{"compound": "(110) zircon-type GdCrO4 surface", "system": "10.1 Å film", "method": "HSE12s", "total magnetic moment per atom [μB/atom]": 1.33}
{"compound": "(110) PdAg4Zn5 surface", "space_group": "P4/mmm", "system": "8.8 Å film", "method": "PBEsol", "density of states within about 0.2 eV of the Fermi energy [states/eV per atom]": 0.329}
{"compound": "alpha′-Ag3In", "space_group": "Pm-3m", "system": "In-site Cu, 1 in 8", "method": "r2SCAN", "remark": "doubtful", "substitutional energy [eV]": 0.42}
{"compound": "(10-11) CuGaSn surface", "space_group": "R-3m", "system": "11.0 Å film", "method": "HISS", "density of states within about 0.2 eV of the Fermi energy [states/eV per atom]": 0.263}
{"compound": "(11-20) ordered Cd0.25Zn0.75Te surface", "space_group": "R3m", "system": "4.4 Å film", "method": "HISS", "calculated energy band gap [eV]": 3.37}
{"compound": "(100) Sr2PtZn surface", "space_group": "P2_1/m", "system": "11.5 Å film", "method": "HSE12", "workfunction [eV]": 3.04}
{"compound": "tetragonal WO3", "space_group": "P4/ncc", "system": "W-site Fe, 1 in 8", "method": "PBEsol", "remark": "doubtful: the cell isn't fully relaxed", "substitutional energy [eV]": 7.41}
{"compound": "(100) ordered In0.5Ga0.5S surface", "space_group": "P2_1/m", "system": "12.7 Å film", "method": "r2SCAN", "surface energy [J/m²]": 0.11}
{"compound": "Rh2CoAl4", "space_group": "P4/mmm", "system": "neutral Co-on-Rh antisite (site 2 of 2), 28-atom cell, from the pure elements", "method": "HSE06", "remark": "doubtful: it includes the strain energy of another functional's geometry", "formation enthalpy [eV]": 1.98}
{"compound": "CaRhNiSi2", "space_group": "I-4m2", "system": "(100) surface, 4.0 Å film", "method": "r2SCAN", "average nearest-neighbor distance [angstrom]": 2.407, "separation of the film's two opposite outermost atomic planes [angstrom]": 2.547, "shortest interatomic distance [angstrom]": 2.244}
{"compound": "CsGdTe4", "space_group": "P4/nbm", "system": "(100) surface, 6.8 Å film", "method": "HSE06", "conduction band minimum below the vacuum level [eV]": 3.60}
{"compound": "BaAu3In3", "space_group": "Pmmn", "method": "SevenNet-l3i5 (machine-learned potential)", "cell volume per atom [Å^3/atom]": 25.2}
{"compound": "(111) Fe3As surface", "space_group": "Pm-3m", "system": "8.3 Å film", "method": "MS-B86bl", "workfunction [eV]": 4.26}
{"compound": "(110) YPtGa4 surface", "space_group": "Cmcm", "system": "4.1 Å film", "method": "r2SCAN", "surface energy [J/m²]": 1.15}
{"compound": "HfNb2Se6", "system": "Nb-site Sb in a sheet, 1 in 6", "method": "r2SCAN", "density of states within about 0.4 eV of the Fermi energy [states/eV per atom]": 0.377}
{"compound": "MgCuP", "space_group": "P6_3/mmc", "system": "Mg-site Ga, 5.56% Ga", "method": "SCAN+rVV10", "density of states within about 0.4 eV of the Fermi energy [states/eV per atom]": 0.088}
{"compound": "(110) Sc5Ag4In surface", "space_group": "P4/mmm", "system": "7.2 Å film", "method": "HSE06", "calculated energy band gap [eV]": 0.00}
{"compound": "(110) wolframite-type ScTaO4 surface", "system": "7.3 Å film", "method": "GW (G₀W₀@r²SCAN)", "calculated energy band gap [eV]": 6.32}
{"compound": "VCo8", "space_group": "I4/mmm", "system": "neutral H interstitial defect, 27-atom cell, V-rich", "method": "PBEsol", "remark": "doubtful", "formation enthalpy [eV]": -0.04}
{"compound": "ScZrIrAg", "space_group": "F-43m", "system": "neutral Zr monovacancy, 32-atom cell", "method": "r²SCAN+SOC", "density of states within about 0.4 eV of the Fermi energy [states/eV per atom]": 0.669}
{"compound": "PdSe6I2", "space_group": "P-1", "system": "nanosheet, 4 layers", "method": "r²SCAN+D3(BJ)", "remark": "doubtful", "orientationally averaged effective hole mass (harmonic average) [m_e]": 1.129}
{"compound": "PtAg3", "space_group": "Pm-3m", "system": "Lu substituting for Pt, 1 in 8", "method": "SCAN", "remark": "doubtful: it includes the strain energy of another functional's geometry", "substitutional energy [eV]": -0.79}
{"compound": "C15 TiCo2", "space_group": "Fd-3m", "system": "Fe substituting for Co, 1 in 16", "method": "HSE06", "remark": "doubtful", "total spin moment ms of the cell [μ_B]": 16.03}
{"compound": "WVS3Se", "space_group": "P3m1", "system": "I substituting for S (site 1 of 6), 1 in 18", "method": "r²SCAN+D3(BJ)", "density of states within about 0.4 eV of the Fermi energy [states/eV per atom]": 0.272, "spin polarization around the Fermi energy [%]": -42.98, "total spin moment ms of the cell [μ_B]": 5.004, "largest on-site spin moment [μ_B]": 0.844}